the exit-channel complex of the protolysis WOCl<sub>3</sub>F(g) + HCl(g) → WOCl<sub>4</sub>(g) + HF(g) (calculated as a singlet) was studied in ωB97X-D3(BJ), where its H-F bond distance (bond that forms during the reaction) equals 0.94 angstrom and its Mayer bond order of the H–F bond formed in the reaction equals 0.91.